{"compound": "ordered Hf0.5Zr0.5O2", "space_group": "#7", "system": "vacancy-vacancy pair (V_Zr–V_O), O site, CN = 1 Hf + 2 Zr, ⟨d⟩ = 2.11 Å, M = 0 μB (q = 0) and 1 μB (q = -1)", "method": "DFT (r2SCAN)", "remark": "one charge is never the lowest (negative U); such values missed their lab check", "effective phonon energy at charge 0, 0/-1 configuration coordinate [meV]": 66, "reorganisation energy λ for q = -1, starting at the q = 0 equilibrium geometry [eV]": 3.60, "S_HR in charge state -1, from the geometry of charge state 0": 110, "effective phonon energy at charge -1, 0/-1 configuration coordinate [meV]": 32}
{"compound": "decomposition of adsorbed HI to H and I adatoms on Si-terminated tetragonal-phase MoSi2(112) already carrying 14.5 O adatoms per square nanometer", "system": "A = 1.24 nm²", "method": "rev-vdW-DF2", "remark": "this method missed its lab check on clean surfaces' barriers; the surface itself rearranges; the layer rearranges into a lower form than its reference; the layer has a lower arrangement that the search missed; may include a further rebuilding of the surface", "reverse activation barrier from the separately adsorbed products [eV]": 2.55}
{"compound": "MgO", "system": "H-F pair (H_i–F_O), charge +1, spin 1/2, about C3v symmetry, nucleus: Mg with 1 H at 2.00 Å and 6 O at 2.08 to 2.16 Å, 2.0 Å from the atom with the most spin", "method": "r²SCAN on HSE06 geometries", "remark": "this charge is never the stable one", "e²qQ/h for ²⁵Mg [MHz]": 0.42, "local spin population from Voronoi analysis [electrons]": -0.006}
{"compound": "PtO(MeCp) adsorbed on Pt(111)", "method": "rev-vdW-DF2", "remark": "an adsorbate's ring lies on the surface, and has nearly left its metal", "d_min(Pt_ads-Pt_surf) [angstrom]": 2.56, "minimum adsorbate–surface C–Pt distance [angstrom]": 2.09, "minimum adsorbate–surface O–Pt distance [angstrom]": 2.00, "length of the longest C-C bond within the adsorbed species [angstrom]": 1.50, "Pt-C bond length of the adsorbed species [angstrom]": 2.08, "Pt-O bond length of the adsorbed species [angstrom]": 1.93}
{"compound": "bare α-Al2O3(0001)", "system": "surface Al atom (bonded to 3 O, and to Cl of the adsorbate; 0.4 Å above the adsorbate-free surface's top heavy atom; Al-O 1.71 to 1.81 Å, Al-adsorbate Cl 2.23 Å) beside intact adsorbed SnCl4, coverage 0.73 per nm²", "method": "r²SCAN on r²SCAN+rVV10 geometries", "remark": "partly dissociated, with a bond stretched by over 18%; at best metastable, as a reacted form is lower", "ground-state q_Bader(Al) [e]": 2.47, "Al Bader charge (core-hole state, incl. hole charge) [e]": 2.88}
{"compound": "Al(C2H5)2* + NiCl2* → Al(C2H5)2Cl* + NiCl* step on the (10-11) surface of Ni2Al3 with Al termination", "method": "optB88-vdW//rev-vdW-DF2", "remark": "the same calculation in rev-vdW-DF2 missed its lab check; the saddle is only one stage's, and another may be higher; DFT didn't follow the whole path", "activation barrier with respect to the separately adsorbed reactants [eV]": 0.45}
{"compound": "clean In0.5Ga0.5As(110)", "system": "surface In atom (bonded to 3 As, and to N of the adsorbate; 0.4 Å below the adsorbate-free surface's top heavy atom) beside intact adsorbed SiMe3(NMe2), areal coverage of 0.69 per square nanometer", "method": "HSE06 ΔSCF on r²SCAN+rVV10 geometries", "remark": "its lab check passed, but had no case like this; the alloy is an ordered stand-in; its calibration, in a metal, may not carry over", "In 3d5/2 core-level binding energy (CLBE, from the surface's pre-adsorption vacuum level, aligned to one measured peak) [eV]": 449.13}
{"compound": "amorphous Ga-Zn-O with Ga:Zn = 1:1", "system": "Zn atom (bonded to 4 O; 3.06 Å from the defect) at interstitial H (charge -1; as a hydroxyl; nearest metals Zn at 2.4 Å, Ga at 2.5 Å, Ga at 2.6 Å, Zn at 2.6 Å and Ga at 2.9 Å)", "method": "LAK on r²SCAN geometries", "remark": "such values missed their lab check; a learned potential made the glass; metals trap two of the electrons", "⁶⁷Zn quadrupolar coupling constant C_Q [MHz]": 17.0}